formula  symmetry  system  method  result  experimental value
Cl1 Nb1 O7 W1  P1̄  -  r2SCAN, of the electrons alone, at long wavelengths  birefringence Δn 0.380; real part of the refractive index 2.133  -
O3 Se1 Tl2  C2  -  r2SCAN+rVV10, averaged at 300 K  average hole effective mass 2.46 mₑ  -
Cd3 Na2 O4  Cm  -  HSE06 hybrid DFT  magnetic moment 0.00 μB per atom  -
Cl1 O4 Ta1  P321  -  r2SCAN+rVV10  computed band gap Eg 2.79 eV  -
As2 Ba1 Ga2  P2₁/c  -  HSE06 hybrid DFT  computed Eg (direct) 1.83 eV  -
Ti2Be2Ge  Cmmm  -  anisotropic Eliashberg theory in PBEsol  Tc obtained by solving the anisotropic Eliashberg equations 0.0 K  -
Hf2 Ir1 Tc1  Fm3̄m  -  r2SCAN meta-GGA  magnetic moment 0.00 μB per atom  -
KZnScSe3  P21/m  -  HSE06 hybrid DFT  computed Eg (direct) 2.60 eV  -
hexagonal Na₃Sb  -  -  G0W0 with spin-orbit coupling  computed band gap Eg 1.33 eV  band gap = 1.1 eV (hexagonal, Na3As type, n-type)
CuBTe2  I-42d  -  r2SCAN+rVV10  D_calc 6.40 g/cm^3; signed distance to the hull of all other phases (positive above) 138 meV per atom; energy of cohesion 3.76 eV atom⁻¹  -
O4 Sn3  Aea2  -  r2SCAN with independent particles and HSE06's gap, at long wavelengths  independent-particle birefringence Δn in the long-wavelength limit 0.066; long-wavelength refractive index (IPA) 2.26  -
K1 S2 Sb1  C2/c  -  r2SCAN+rVV10  frequency of the lowest-lying optical mode 52 cm⁻¹; highest Γ-point phonon frequency including LO–TO splitting 346 cm⁻¹  -
Fe1 Ga2 Te4  I4̄  -  HSE06 hybrid DFT  computed band gap Eg 1.52 eV  -
Ca2Pb5Si  P4/mmm  -  DFT (PBEsol)  computed band gap Eg 0.00 eV  -
Hf1 K4 O4  P1̄  temperature: 300  Boltzmann equation in PET-MAD, on a structure that the potential relaxed and DFT didn't  coherence (tunnelling) conductivity normalised to total κL at 300 K (BTE, MLIP force constants) 26 %; four-phonon scattering fraction for heat-carrying phonons at 300 K (BTE, MLIP) 11 %; thermal-conductivity-weighted median phonon mean free path at 300 K from the BTE with a machine-learning interatomic potential 12.7 nm  -
Li1 Ru1 Sc2  Fm3̄m  -  r2SCAN meta-GGA  average volume per atom 17.3 Å3/atom  -
Cd1 Hg1 I4  P4̄m2  -  rev-vdW-DF2  D_calc 5.56 g/cm^3; signed distance to the hull of all other phases (positive above) 7 meV per atom  -
F3 Li1 Ra1  Pm3̄m  -  r2SCAN meta-GGA  ε_elec from r2SCAN 2.54  -
Cs2 F6 Zr1  P3̄m1  -  HSE06 hybrid DFT  computed Eg (direct) 9.22 eV  -
N2 Nb1 Y1  P6₃/mmc  -  r2SCAN+rVV10  average volume per atom 12.1 Å3/atom  -
Br9 Cl3 Cs4  Pm  gap: HSE06, wavelength: 589, thickness: 500  r2SCAN+rVV10 with independent particles and HSE06's gap, at long wavelengths  long-wavelength refractive index (IPA) 1.99; independent-particle birefringence Δn in the long-wavelength limit 0.597  -
Os1 Ta2 Tc2 Zr1  Pmma  -  r2SCAN meta-GGA  Drude plasma frequency calculated with r2SCAN 4.76 eV; r2SCAN resistivity of a square wire of width 8 nm at 300 K 20.0 micro-ohm cm; electrical resistivity due to phonon scattering at 77 K, calculated with Ziman's formula and the r2SCAN functional 0.63 micro-ohm cm; temperature coefficient of resistivity (TCR) due to electron-phonon scattering at 300 K, calculated with r2SCAN 0.375 % per K; r2SCAN Drude scattering time τ at 300 K 43.5 fs; resistivity anisotropy ρ_max/ρ_min (r2SCAN) 1.75  -
Al1 B1 O4 Zn1  I4̄  -  HSE06 hybrid DFT  average volume per atom 10.1 Å3/atom  -
Ac2 O4 Zn1  I4/mmm  -  r2SCAN meta-GGA  magnetic moment 0.00 μB per atom  -